Computed values

* hexagonal Ni6VGe6 (P6/mmm, No. 191): DFT (r2SCAN) unit-cell edge length a 5.025 angstrom, cell length c 7.656 angstrom, mass per unit volume 8.319 g/cm3, average nearest-neighbor distance 2.433 angstrom, minimum interatomic distance 2.396 angstrom
* orthorhombic VAg3Se4 (Pmn2_1, No. 31), molybdenum-on-vanadium substitution (Mo_V), substitution level 1/4: DFT (r2SCAN) unit-cell edge length a 8.118 angstrom, lattice constant b 7.178 angstrom, cell length c 6.999 angstrom, ⟨d⟩ from the doped site to its 4 NNs 2.369 angstrom, lattice volume change on a per-atom basis 0.787 %
* TiAl3 (I4/mmm), Zr substituting for Ti (site 1 of 2), 25% Zr: DFT (r2SCAN) unit-cell edge length a 3.888 angstrom, cell length c 33.89 angstrom, ⟨d⟩ from the doped site to its 12 NNs 2.870 angstrom, lattice volume change on a per-atom basis 2.820 %
* AgAlTe2 (I-42d), Ga substituting for Al, 1 in 8: DFT (r2SCAN) unit-cell edge length a 6.377 angstrom, cell length c 12.09 angstrom, ⟨d⟩ from the doped site to its 4 NNs 2.643 angstrom, lattice volume change on a per-atom basis -0.001 %
* Al2CuSc3, thin film exposing the (101) face, slab thickness ca. 12 Å, Miller indices {310} referred to the underlying cubic lattice: DFT (PBEsol) unit-cell edge length a 3.202 angstrom, lattice constant b 11.10 angstrom, average nearest-neighbor distance 2.755 angstrom, vertical distance between the top and bottom atoms 11.20 angstrom
* monoclinic HgCdSe2 (C2/c, No. 15): DFT (PBEsol) unit-cell edge length a 7.115 angstrom, lattice constant b 4.460 angstrom, cell length c 13.24 angstrom, mass per unit volume 7.586 g/cm3, average nearest-neighbor distance 2.544 angstrom, average distance d_avg from Cd to the 4 nearest atoms 2.670 angstrom
* monoclinic SnV2TaS8 (P2/m, No. 10), gallium-on-vanadium substitution (Ga_V) (site 2 of 2), substitution level 1/4: r2SCAN+D3(BJ) unit-cell edge length a 6.117 angstrom, lattice constant b 3.468 angstrom, cell length c 11.45 angstrom, ⟨d⟩ from the doped site to its 6 NNs 2.465 angstrom, lattice volume change on a per-atom basis 1.812 %
* rhombohedral Zn3Mg4O7 (R3m, No. 160), nitrogen-on-oxygen substitution (N_O) (site 5 of 7), dopant: N, 14.3%: DFT (r2SCAN) unit-cell edge length a 2.990 angstrom, cell length c 51.88 angstrom, ⟨d⟩ from the doped site to its 6 NNs 2.159 angstrom, lattice volume change on a per-atom basis 0.954 %
* chalcopyrite AlCuSe2 (I-42d, No. 122), platinum-on-copper substitution (Pt_Cu), substitution level 1/8: DFT (r2SCAN) unit-cell edge length a 5.605 angstrom, cell length c 11.08 angstrom, ⟨d⟩ from the doped site to its 4 NNs 2.501 angstrom, lattice volume change on a per-atom basis 0.755 %
* orthorhombic MgSe (Pmmn, No. 59), silver-on-magnesium substitution (Ag_Mg) (site 2 of 2), substitution level 1/24: hybrid DFT (HSE06) unit-cell edge length a 4.250 angstrom, lattice constant b 13.01 angstrom, cell length c 6.186 angstrom, ⟨d⟩ from the doped site to its 4 NNs 2.651 angstrom, lattice volume change on a per-atom basis 0.357 %
* tetragonal AlGa4Ir (I4/mcm, No. 140): DFT (r2SCAN) unit-cell edge length a 6.437 angstrom, cell length c 9.609 angstrom, mass per unit volume 8.311 g/cm3, average nearest-neighbor distance 2.577 angstrom, average distance d_avg from Ir to the 10 nearest atoms 2.612 angstrom
* InAg2, thin film exposing the (101) face, slab thickness ca. 8 Å, Miller indices {610} referred to the underlying cubic lattice: DFT (PBEsol) unit-cell edge length a 4.165 angstrom, lattice constant b 25.64 angstrom, average nearest-neighbor distance 2.871 angstrom, vertical distance between the top and bottom atoms 7.438 angstrom
* Si7C (Pm), P substituting for Si (site 5 of 7), 7.14% P: DFT (r2SCAN) unit-cell edge length a 5.962 angstrom, lattice constant b 3.640 angstrom, cell length c 6.299 angstrom, ⟨d⟩ from the doped site to its 4 NNs 2.290 angstrom, lattice volume change on a per-atom basis -1.390 %
* monoclinic MoWZr2S8 (Pm, No. 6): r2SCAN+D3(BJ) unit-cell edge length a 5.897 angstrom, lattice constant b 3.329 angstrom, cell length c 12.29 angstrom
* PtTe2 (P-3m1), Ru substituting for Pt, 1 in 9: DFT (PBEsol) unit-cell edge length a 4.030 angstrom, cell length c 5.135 angstrom, ⟨d⟩ from the doped site to its 6 NNs 2.622 angstrom, lattice volume change on a per-atom basis -1.006 %
* tetragonal Rh4MnTi5 (P4/mmm, No. 123): DFT (PBEsol) unit-cell edge length a 2.961 angstrom, cell length c 16.05 angstrom, mass per unit volume 8.330 g/cm3, average nearest-neighbor distance 2.612 angstrom, minimum interatomic distance 2.529 angstrom